the Bethe-Salpeter equation (on r2SCAN's bands) gives As2 Cs2 Ga2 O7 (P-3m1) (gap: G0W0) a lowest singlet exciton binding energy from the Bethe–Salpeter equation of 1.335 eV, an energy separation from S$_{1}$ to the first bright excitonic state of 0.000 meV, an energy of the first non-dark singlet exciton relative to the lowest singlet of 0.000 meV, a total oscillator strength of the lowest bright exciton of 3.57 per nm³, an oscillator strength f of the lowest-energy bright exciton, maximized over light polarization of 5.4 per nm³ and an energy of the lowest singlet exciton relative to the lowest triplet of 874.0 meV.
the Bethe-Salpeter equation (on r2SCAN's bands) predicts that Ge1 Li2 O5 Ti1 (P1) (gap: G0W0) has a lowest singlet exciton binding energy from the Bethe–Salpeter equation of 2.292 eV, an energy separation from S$_{1}$ to the first bright excitonic state of 799 meV, an energy of the first non-dark singlet exciton relative to the lowest singlet of 0.000 meV, a total oscillator strength of the lowest bright exciton of 0.11 per nm³, an oscillator strength f of the lowest-energy bright exciton, maximized over light polarization of 0.3 per nm³ and an energy of the lowest singlet exciton relative to the lowest triplet of 187.0 meV.
the Bethe-Salpeter equation (on r2SCAN's bands) gives Ba1 Ni1 O4 Sr2 (Immm) a lowest singlet exciton binding energy from the Bethe–Salpeter equation of 1.959 eV, an energy separation from S$_{1}$ to the first bright excitonic state of 1444 meV, an energy of the first non-dark singlet exciton relative to the lowest singlet of 1435 meV, a total oscillator strength of the lowest bright exciton of 0.55 per nm³, an oscillator strength f of the lowest-energy bright exciton, maximized over light polarization of 1.6 per nm³ and an energy of the lowest singlet exciton relative to the lowest triplet of 679.5 meV.
the Bethe-Salpeter equation (on r2SCAN's bands) gives K1 Lu1 S3 Zn1 (Cmcm) a lowest singlet exciton binding energy from the Bethe–Salpeter equation of 0.459 eV, an energy separation from S$_{1}$ to the first bright excitonic state of 0.000 meV, an energy of the first non-dark singlet exciton relative to the lowest singlet of 0.000 meV, a total oscillator strength of the lowest bright exciton of 0.59 per nm³, an oscillator strength f of the lowest-energy bright exciton, maximized over light polarization of 1.8 per nm³ and an energy of the lowest singlet exciton relative to the lowest triplet of 75.7 meV.
the Bethe-Salpeter equation (on r2SCAN's bands) gives Na2 O2 Pd1 (Immm) (gap: G0W0) a lowest singlet exciton binding energy from the Bethe–Salpeter equation of 1.811 eV, an energy difference ΔE between the lowest bright exciton and the lowest singlet state of 1086 meV, an energy of the first non-dark singlet exciton relative to the lowest singlet of 940 meV, a total oscillator strength of the lowest bright exciton of 0.57 per nm³, an oscillator strength f of the lowest-energy bright exciton, maximized over light polarization of 1.7 per nm³ and an energy of the lowest singlet exciton relative to the lowest triplet of 527.5 meV.
the Bethe-Salpeter equation (on r2SCAN's bands) gives K2 S2 (P-62m) a lowest singlet exciton binding energy from the Bethe–Salpeter equation of 1.547 eV, an energy of the first non-dark singlet exciton relative to the lowest singlet of 0.000 meV and an energy of the lowest singlet exciton relative to the lowest triplet of 640.1 meV.
the Bethe-Salpeter equation (on r2SCAN's bands) gives antiperovskite Li$_{3}$OBr (Pm-3m) a lowest singlet exciton binding energy from the Bethe–Salpeter equation of 0.507 eV and an energy of the lowest singlet exciton relative to the lowest triplet of 71.8 meV.
the Bethe-Salpeter equation (on r2SCAN's bands) gives Cl4 In1 Na1 Zn1 (Pnma) a lowest singlet exciton binding energy from the Bethe–Salpeter equation of 0.903 eV, an energy separation from S$_{1}$ to the first bright excitonic state of 0.000 meV, an energy of the first non-dark singlet exciton relative to the lowest singlet of 0.000 meV, a total oscillator strength of the lowest bright exciton of 3.14 per nm³, an oscillator strength f of the lowest-energy bright exciton, maximized over light polarization of 9.4 per nm³ and an energy of the lowest singlet exciton relative to the lowest triplet of 1069.7 meV.
the Bethe-Salpeter equation (on r2SCAN's bands) predicts that Ga1 H6 K1 Sr1 (F-43m) has a lowest singlet exciton binding energy from the Bethe–Salpeter equation of 0.733 eV, an energy separation from S$_{1}$ to the first bright excitonic state of 581 meV, an energy of the first non-dark singlet exciton relative to the lowest singlet of 581 meV and an energy of the lowest singlet exciton relative to the lowest triplet of 418.8 meV.
the Bethe-Salpeter equation (on r2SCAN's bands) gives HgHCO$_{3}$ (P2$_{1}$/c) a lowest singlet exciton binding energy from the Bethe–Salpeter equation of 0.969 eV, an energy separation from S$_{1}$ to the first bright excitonic state of 0.000 meV, an energy of the first non-dark singlet exciton relative to the lowest singlet of 0.000 meV, a total oscillator strength of the lowest bright exciton of 6.70 per nm³, an oscillator strength f of the lowest-energy bright exciton, maximized over light polarization of 20.1 per nm³ and an energy of the lowest singlet exciton relative to the lowest triplet of 746.9 meV.
the Bethe-Salpeter equation (on r2SCAN's bands) predicts that Cs1 O3 P1 (Pnma) (gap: G0W0) has a lowest singlet exciton binding energy from the Bethe–Salpeter equation of 1.168 eV, an energy separation from S$_{1}$ to the first bright excitonic state of 0.000 meV, an energy of the first non-dark singlet exciton relative to the lowest singlet of 0.000 meV, a total oscillator strength of the lowest bright exciton of 0.19 per nm³, an oscillator strength f of the lowest-energy bright exciton, maximized over light polarization of 0.6 per nm³ and an energy of the lowest singlet exciton relative to the lowest triplet of 162.5 meV.
the Bethe-Salpeter equation (on r2SCAN's bands) gives β-BiAsO$_{4}$ a lowest singlet exciton binding energy from the Bethe–Salpeter equation of 0.318 eV.
the Bethe-Salpeter equation (on r2SCAN's bands) predicts that ordered K$_{0.5}$Li$_{0.5}$Br (Cmcm) has a lowest singlet exciton binding energy from the Bethe–Salpeter equation of 0.885 eV, an energy separation from S$_{1}$ to the first bright excitonic state of 0.000 meV, an energy of the first non-dark singlet exciton relative to the lowest singlet of 0.000 meV, a total oscillator strength of the lowest bright exciton of 2.65 per nm³, an oscillator strength f of the lowest-energy bright exciton, maximized over light polarization of 8.0 per nm³ and an energy of the lowest singlet exciton relative to the lowest triplet of 173.3 meV.
the Bethe-Salpeter equation (on r2SCAN's bands) gives Au1 O2 Y1 (R-3m) a lowest singlet exciton binding energy from the Bethe–Salpeter equation of 0.242 eV and an energy separation from S$_{1}$ to the first bright excitonic state of 0.000 meV.
the Bethe-Salpeter equation (on r2SCAN's bands) gives Br2 Cd1 Cl4 Sr2 (C2) a lowest singlet exciton binding energy from the Bethe–Salpeter equation of 0.469 eV.
the Bethe-Salpeter equation (on r2SCAN's bands) predicts that Al1 Br4 Li1 (I-4) (gap: HSE06) has a lowest singlet exciton binding energy from the Bethe–Salpeter equation of 1.491 eV, an energy separation from S$_{1}$ to the first bright excitonic state of 0.000 meV, a total oscillator strength of the lowest bright exciton of 0.16 per nm³, an oscillator strength f of the lowest-energy bright exciton, maximized over light polarization of 0.2 per nm³ and an energy of the lowest singlet exciton relative to the lowest triplet of 352.6 meV.
the Bethe-Salpeter equation (on r2SCAN's bands) predicts that K3SnS3 (R-3) has a lowest singlet exciton binding energy from the Bethe–Salpeter equation of 0.780 eV, an energy separation from S$_{1}$ to the first bright excitonic state of 0.000 meV, a total oscillator strength of the lowest bright exciton of 1.29 per nm³, an oscillator strength f of the lowest-energy bright exciton, maximized over light polarization of 3.9 per nm³ and an energy of the lowest singlet exciton relative to the lowest triplet of 521.5 meV.
the Bethe-Salpeter equation (on r2SCAN's bands) gives Ar3 Hg1 (P6$_{3}$/mmc) a lowest singlet exciton binding energy from the Bethe–Salpeter equation of 1.974 eV, an energy separation from S$_{1}$ to the first bright excitonic state of 0.000 meV, a total oscillator strength of the lowest bright exciton of 3.56 per nm³ and an energy of the lowest singlet exciton relative to the lowest triplet of 725.0 meV.
the Bethe-Salpeter equation (on r2SCAN's bands) gives Rb(AsF3)(BF4) (P213) (gap: G0W0) a lowest singlet exciton binding energy from the Bethe–Salpeter equation of 3.129 eV, an energy separation from S$_{1}$ to the first bright excitonic state of 11 meV, an energy of the first non-dark singlet exciton relative to the lowest singlet of 11 meV, a total oscillator strength of the lowest bright exciton of 2.54 per nm³, an oscillator strength f of the lowest-energy bright exciton, maximized over light polarization of 2.5 per nm³ and an energy of the lowest singlet exciton relative to the lowest triplet of 2028.8 meV.
the Bethe-Salpeter equation (on r2SCAN's bands) predicts that Br7 Ge1 P1 (R3m) has a lowest singlet exciton binding energy from the Bethe–Salpeter equation of 0.834 eV, an energy separation from S$_{1}$ to the first bright excitonic state of 345 meV, a total oscillator strength of the lowest bright exciton of 0.12 per nm³ and an energy of the lowest singlet exciton relative to the lowest triplet of 452.3 meV.
the Bethe-Salpeter equation (on r2SCAN's bands) gives P2 S7 Ti1 (C2) a lowest singlet exciton binding energy from the Bethe–Salpeter equation of 0.454 eV, an energy separation from S$_{1}$ to the first bright excitonic state of 0.000 meV, a total oscillator strength of the lowest bright exciton of 0.16 per nm³, an oscillator strength f of the lowest-energy bright exciton, maximized over light polarization of 0.5 per nm³ and an energy of the lowest singlet exciton relative to the lowest triplet of 71.6 meV.
the Bethe-Salpeter equation (on r2SCAN's bands) predicts that KPHF5 (P4/nmm) (gap: G0W0) has a lowest singlet exciton binding energy from the Bethe–Salpeter equation of 2.608 eV, an energy separation from S$_{1}$ to the first bright excitonic state of 40 meV, an energy of the first non-dark singlet exciton relative to the lowest singlet of 40 meV, a total oscillator strength of the lowest bright exciton of 2.09 per nm³, an oscillator strength f of the lowest-energy bright exciton, maximized over light polarization of 6.3 per nm³ and an energy of the lowest singlet exciton relative to the lowest triplet of 1078.7 meV.
the Bethe-Salpeter equation (on r2SCAN's bands) predicts that Br1 O1 Sb1 (Pnma) has a lowest singlet exciton binding energy from the Bethe–Salpeter equation of 0.509 eV, an energy separation from S$_{1}$ to the first bright excitonic state of 0.000 meV, a total oscillator strength of the lowest bright exciton of 2.51 per nm³, an oscillator strength f of the lowest-energy bright exciton, maximized over light polarization of 7.5 per nm³ and an energy of the lowest singlet exciton relative to the lowest triplet of 455.2 meV.
the Bethe-Salpeter equation (on r2SCAN's bands) gives CuGaCl4 (P-42c) a lowest singlet exciton binding energy from the Bethe–Salpeter equation of 0.757 eV, an energy separation from S$_{1}$ to the first bright excitonic state of 0.000 meV, a total oscillator strength of the lowest bright exciton of 0.25 per nm³, an oscillator strength f of the lowest-energy bright exciton, maximized over light polarization of 0.4 per nm³ and an energy of the lowest singlet exciton relative to the lowest triplet of 127.5 meV.
the Bethe-Salpeter equation (on r2SCAN's bands) gives MgGaBr3 (R-3) a lowest singlet exciton binding energy from the Bethe–Salpeter equation of 0.631 eV, an energy separation from S$_{1}$ to the first bright excitonic state of 0.000 meV, an energy of the first non-dark singlet exciton relative to the lowest singlet of 0.000 meV, a total oscillator strength of the lowest bright exciton of 4.16 per nm³, an oscillator strength f of the lowest-energy bright exciton, maximized over light polarization of 6.2 per nm³ and an energy of the lowest singlet exciton relative to the lowest triplet of 711.9 meV.
the Bethe-Salpeter equation (on r2SCAN's bands) predicts that H6 N3 Y1 (P6$_{3}$/m) has a lowest singlet exciton binding energy from the Bethe–Salpeter equation of 1.021 eV, an energy separation from S$_{1}$ to the first bright excitonic state of 0.000 meV, an energy of the first non-dark singlet exciton relative to the lowest singlet of 0.000 meV, a total oscillator strength of the lowest bright exciton of 2.32 per nm³, an oscillator strength f of the lowest-energy bright exciton, maximized over light polarization of 7.0 per nm³ and an energy of the lowest singlet exciton relative to the lowest triplet of 121.2 meV.
the Bethe-Salpeter equation (on r2SCAN's bands) predicts that α-LiNH$_{2}$ (I-4) has a lowest singlet exciton binding energy from the Bethe–Salpeter equation of 1.186 eV, an energy separation from S$_{1}$ to the first bright excitonic state of 0.000 meV, an energy of the first non-dark singlet exciton relative to the lowest singlet of 0.000 meV, a total oscillator strength of the lowest bright exciton of 1.60 per nm³, an oscillator strength f of the lowest-energy bright exciton, maximized over light polarization of 2.4 per nm³ and an energy of the lowest singlet exciton relative to the lowest triplet of 294.0 meV.
the Bethe-Salpeter equation (on r2SCAN's bands) gives H2 N1 Na1 (Pmmn) a lowest singlet exciton binding energy from the Bethe–Salpeter equation of 0.764 eV, an energy separation from S$_{1}$ to the first bright excitonic state of 0.000 meV, a total oscillator strength of the lowest bright exciton of 1.80 per nm³, an oscillator strength f of the lowest-energy bright exciton, maximized over light polarization of 5.4 per nm³ and an energy of the lowest singlet exciton relative to the lowest triplet of 190.0 meV.
the Bethe-Salpeter equation (on r2SCAN's bands) gives Ce1 K1 O6 Rb1 Te1 (F-43m) a lowest singlet exciton binding energy from the Bethe–Salpeter equation of 0.965 eV, an energy separation from S$_{1}$ to the first bright excitonic state of 301 meV, a total oscillator strength of the lowest bright exciton of 1.05 per nm³ and an energy of the lowest singlet exciton relative to the lowest triplet of 1.2 meV.
the Bethe-Salpeter equation (on r2SCAN's bands) gives Ca2 N1 Nb1 O3 (P2$_{1}$2$_{1}$2$_{1}$) a lowest singlet exciton binding energy from the Bethe–Salpeter equation of 0.395 eV, an energy separation from S$_{1}$ to the first bright excitonic state of 0.000 meV, an energy of the first non-dark singlet exciton relative to the lowest singlet of 0.000 meV, a total oscillator strength of the lowest bright exciton of 0.85 per nm³, an oscillator strength f of the lowest-energy bright exciton, maximized over light polarization of 2.5 per nm³ and an energy of the lowest singlet exciton relative to the lowest triplet of 90.5 meV.
the Bethe-Salpeter equation (on r2SCAN's bands) predicts that Cl6 Hg2 Sn1 (I-4) has a lowest singlet exciton binding energy from the Bethe–Salpeter equation of 0.591 eV, an energy separation from S$_{1}$ to the first bright excitonic state of 0.000 meV, an energy of the first non-dark singlet exciton relative to the lowest singlet of 0.000 meV, a total oscillator strength of the lowest bright exciton of 2.26 per nm³, an oscillator strength f of the lowest-energy bright exciton, maximized over light polarization of 6.8 per nm³ and an energy of the lowest singlet exciton relative to the lowest triplet of 572.8 meV.
the Bethe-Salpeter equation (on r2SCAN's bands) predicts that Br2 O2 W1 (Fmm2) has a lowest singlet exciton binding energy from the Bethe–Salpeter equation of 0.598 eV, an energy separation from S$_{1}$ to the first bright excitonic state of 372 meV, a total oscillator strength of the lowest bright exciton of 0.12 per nm³, an oscillator strength f of the lowest-energy bright exciton, maximized over light polarization of 0.4 per nm³ and an energy of the lowest singlet exciton relative to the lowest triplet of 313.2 meV.